Simulation summary

Zr(NEtMe)4 adsorbed on a free monolayer of WSe2, adsorbed as the whole molecule, 0.66 per square nanometre by r2SCAN+rVV10 -> shortest nonbonded distance from adsorbate H to surface Se 2.86 Å, largest change in Zr-N bond length on adsorption 0.023 Å, largest change in C-H bond length on adsorption -0.010 Å